DFT results

## Sc2InN3 in C2/m, (100) surface, 14.4 Å film
GGA-PBE results
remark: doubtful: it includes the strain energy of another functional's geometry
surface energy: 1.95 J/m²

## MoSSe, As atom occupying a S lattice site in a sheet, with 25% arsenic
HSE results
remark: doubtful
electron affinity: 5.42 eV

## NbScB₂ in Pmc2₁, neutral antisite Sc on the Nb sublattice, supercell of 32 atoms
LDA results
density of states within about 0.4 eV of the Fermi level: 0.553 states/eV per atom

## chalcopyrite silver indium diselenide, (110) facet, 10.9-Å-thick slab
PET-OMAD-S+D3(BJ) (machine-learned potential) results
surface energy: 0.55 J/m²